First-principles data

According to r2SCAN+SOC, WIr2Al(110) surface (#123) (6.0-Å-thick slab) (remark: doubtful: it includes the strain energy of another functional's geometry) has a surface energy of 3.03 J/m².
According to BEEF-vdW, CoPd2 (Immm) has a magnetic moment of 0.88 μB per atom.
According to HSEsol, VSnS2Se2 (#8) has a largest spin moment on one atom of 1.296 μB.
At the PET-MAD-S 1.6 (machine-learned potential) level, Hf2Rh2In (#127) (remark: without LO-TO splitting) shows a highest zone-center phonon of 218 cm⁻¹.
According to SevenNet-0 (machine-learned potential), Pb2OF2 (#137) has a formation energy of -1.88 eV per atom.
At the DFT-PBEsol level, Mg2Cd2Se3Te(11-20) surface (#160) (6.5-Å-thick slab) shows a surface energy of 0.40 J/m².
At the DFT-PBEsol level, Ni substituting for V (site 1 of 2) in V2CrGaO6 (R3) (1 in 8) shows a substitution energy of 2.86 eV.
According to DFT-r2SCAN, Ti5MoCu2 (#139) has a formation energy of -0.06 eV per atom.
According to DFT (LDA), the (110) surface of NbCoNiAl (F-43m) (10.4 Å film) has a density of states within about 0.2 eV of the Fermi level of 1.028 states/eV per atom and a largest spin moment on one atom of 0.001 μB.
At the r2SCAN+D3(BJ) level, Bi_Se (site 2 of 3) in ZrSe3 (#11) (1 in every 24 substituted) shows a lattice constant a of 5.298 Å, a lattice constant b of 3.738 Å, a lattice constant c of 9.624 Å, a mean distance from the doped site to its nearest neighbour of 2.699 Å and a change in volume per atom of -1.616 %.
According to r2SCAN+D3(BJ)-ATM, Ti3AuH3 (#223) has a density of states within about 0.4 eV of the Fermi level of 0.458 states/eV per atom.
According to DFT-r2SCAN, Au_Hg (next to 1 Se and 3 Te) in Cd4Hg2Se3Te3 (#156) (1 in every 6 substituted) has a substitution energy of 0.66 eV.
At the DFT-HSE06 level, Sc3FeIn3Ge2(10-10) surface (#189) (18.3-Å-thick slab) (remark: doubtful: it includes the strain energy of another functional's geometry) shows a surface energy of 1.16 J/m².
According to DFT-r2SCAN, the (10-10) surface of Zr3Ti3GeSi2 (P-62m) (6.1 Å film) has a surface energy of 2.49 J/m².
At the DFT-r2SCAN level, Mg2Ag3In(010) surface (#65) (6.9-Å-thick slab) shows a work function of 4.25 eV.
At the v2-sregTM level, Sb_Si (site 3 of 3) in Nb2Si3C5 (#156) (16.7% Sb doping) shows a density of states within about 0.4 eV of the Fermi level of 0.279 states/eV per atom.
According to SevenNet-0 (machine-learned potential), a neutral Sn interstitial in MgYSn2 (I4/mmm) (36-atom cell, from the pure elements) (remark: doubtful: it relaxed to a cell whose proportions differ from the given one's by over 8%) has a formation energy of 1.19 eV.
At the DFT-PBEsol level, neutral La_i in Fr2LaAgBr6 (#225) (40-atom host supercell) (remark: doubtful: the moment doesn't fit the electron count, so bands are partly filled on this k-mesh) shows a net spin moment of the cell of 2 μB and a largest spin moment on one atom of 0.544 μB.
According to HSE12, GeSi3C3Sn (Amm2) has a density of states within about 0.4 eV of the Fermi level of 0.038 states/eV per atom.
At the B3LYP level, neutral Sb_P in GaB4P4Sb (#82) (30-atom host supercell) shows a theoretical widest gap near the Fermi level of 2.154 eV and a theoretical gap between filled and empty levels of 2.154 eV.
According to DFT-r2SCAN, Te_P in Sr4PSe2 (#63) (1 in every 6 substituted) has a density of states within about 0.4 eV of the Fermi level of 0.422 states/eV per atom.
According to DFT-r2SCAN, Zr_Ta in TaNbRu4Co2 (#25) (1 in every 4 substituted) has a density of states within about 0.4 eV of the Fermi level of 1.078 states/eV per atom.
According to DFT-HSE06, CdZn2STe2 (#119) has a theoretical smallest direct gap of 1.698 eV.
At the HSEsol level, Ni substituting for Co in Y4CoCu3 (Pmm2) (1 in 4) shows a density of states within about 0.4 eV of the Fermi level of 0.563 states/eV per atom.